Simulation summary

Task: estimate the r2SCAN meta-GGA result for SrMg2Ge2 [I4/mmm, #139].
Answer: highest zone-centre vibrational wavenumber excluding the longitudinal-optical (LO) shift 281 1/cm, wavenumber of the softest optical phonon 90 1/cm and in-phase vibration frequency of Sr and its periodic replicas 92 1/cm

Q: What does r2SCAN meta-GGA give for SbP (antimony phosphide) [R3m, #160]?
A: The mass density is 5.34 g/cm3, the decomposition energy (negative if stable) is 97 meV per atom, the cohesive energy (E_coh) is 2.87 eV per atom and the DOS at the Fermi level is 0.08 per eV per atom.

Q: What does r2SCAN+rVV10 give for SrRhAs [P213]?
A: The atomic volume is 22.9 Å³ per atom.

Q: What does r2SCAN meta-GGA give for antiperovskite Ba3SnO [Pm-3m, #221]?
A: The net magnetization is 0.00 Bohr magnetons per atom.

Q: What does HSE06 hybrid DFT give for KInTe2 [I4/mcm]?
A: The calculated band gap Eg is 1.77 eV.

Q: What does r2SCAN meta-GGA give for NbW [Cmmm]?
A: The lowest Drude plasma frequency in any crystal direction is 6.27 eV, the ωp (maximum over directions) is 7.61 eV, the RMS Fermi velocity vF,rms is 7.51 10⁵ m/s, the ρ × λ is 7.9 10⁻¹⁶ Ω m², the product of bulk resistivity and mean free path along the most favourable axis is 6.8 10⁻¹⁶ Ω m² and the ρλ figure of merit along the least favorable axis is 10.0 10⁻¹⁶ Ω m².

Task: estimate the HSE06 hybrid DFT result for PbI4 (lead(IV) iodide) [R-3m, #166].
Answer: calculated minimum direct band gap 1.63 eV

Task: estimate the r2SCAN+rVV10 result for AgCO2 (silver oxalate) [P21/c, #14].
Answer: wavenumber of the softest optical phonon 37 1/cm, highest optical phonon frequency for q → 0 including the nonanalytic term 1665 1/cm, total width of the hyperbolic bands 267 1/cm and ω_min of the polar optical modes 69 1/cm

Task: estimate the r2SCAN meta-GGA result for SrTl2In [P4/mmm, #123] (species: O2).
Answer: energy released on O2 uptake 9.22 eV per molecule and first-step O2 uptake by mass 1.3 %

Task: estimate the r2SCAN+rVV10 result for monoclinic lithium indium chloride [C2/m, #12].
Answer: net magnetization 0.00 Bohr magnetons per atom

Task: estimate the r2SCAN+rVV10 result for Ca2MgP2 [P3m1].
Answer: mass density 2.30 g/cm3 and cohesive energy (E_coh) 3.86 eV per atom

Q: What does HSE06 hybrid DFT give for defect chalcopyrite HgAl2Se4?
A: The calculated band gap Eg is 2.42 eV.

Task: estimate the r2SCAN meta-GGA result for TiIrAl [P-62m, #189].
Answer: net magnetization 0.00 Bohr magnetons per atom

Task: estimate the DFT (PBEsol) result for BaNi2P4 [I4/mmm].
Answer: net magnetization 0.00 Bohr magnetons per atom

Q: What does r2SCAN's bands fitted to HSE06's (with spin-orbit coupling) give for double perovskite strontium aluminum niobate (temperature: 600, bands: hse06, doping: 21)?
A: The HSE06+SOC band gap of the bands used (negative for band overlap) is 4.48 eV.

Q: What does r2SCAN meta-GGA give for Sc2AuSi2 [I4/mmm, #139]?
A: The calculated band gap Eg is 0.00 eV.